Computed values

Q: What does PBEsol give for a TiNbVSn(110) slab [F-43m, cubic] (6.8 Å thick film)?
A: The average DOS within approximately ±0.2 eV of the Fermi level is 1.071 states/eV per atom, the spin polarization near the Fermi level is 4.16 % and the highest spin magnetic moment among all atomic sites is 1.261 μ_B.

Task: estimate the PBEsol result for an Ir2In5(001) slab [C2/c, monoclinic] (11.4 Å thick film).
Answer: average DOS within approximately ±0.2 eV of the Fermi level 0.397 states/eV per atom

Task: estimate the PBEsol result for a Ti2W(010) slab [P21/m, monoclinic] (4.5 Å thick film).
Answer: average DOS within approximately ±0.2 eV of the Fermi level 1.555 states/eV per atom

Task: estimate the r2SCAN result for a PdAgZn2(110) slab [Fm-3m, cubic] (8.7 Å thick film) (remark: doubtful).
Answer: average DOS within approximately ±0.2 eV of the Fermi level 0.336 states/eV per atom

Q: What does HSEsol give for Ir5Rh4 [I4/mmm, tetragonal]?
A: The average DOS within approximately ±0.2 eV of the Fermi level is 0.765 states/eV per atom.

Task: estimate the MGGAC result for RhPd2In6 [P-3m1, trigonal].
Answer: average DOS within approximately ±0.2 eV of the Fermi level 0.409 states/eV per atom

Q: What does LDA give for the (110) surface of Zr3NbPd2 [P4/mmm] (9.5 Å film)?
A: The average DOS within approximately ±0.2 eV of the Fermi level is 1.389 states/eV per atom.

Task: estimate the r2SCAN result for a Pt3Ge2Si2(001) slab [C2/m, monoclinic] (5.0 Å thick film) (remark: doubtful).
Answer: average DOS within approximately ±0.2 eV of the Fermi level 0.569 states/eV per atom

Q: What does r2SCAN give for IrRhPd [P-3m1, trigonal]?
A: The average DOS within approximately ±0.2 eV of the Fermi level is 1.232 states/eV per atom.

Task: estimate the HSE06 result for the (110) surface of Zr4NbZn5 [P4/mmm] (4.8 Å film).
Answer: average DOS within approximately ±0.2 eV of the Fermi level 0.793 states/eV per atom

Task: estimate the HSE12s+SOC result for ScRu2Bi [Fm-3m, cubic].
Answer: average DOS within approximately ±0.2 eV of the Fermi level 0.042 states/eV per atom

Task: estimate the r2SCAN result for the (100) surface of RbCuCl3 [I4/mcm] (7.0 Å film) (remark: doubtful: the k-mesh, or the interpolation on it, may be too coarse).
Answer: average DOS within approximately ±0.2 eV of the Fermi level 0.059 states/eV per atom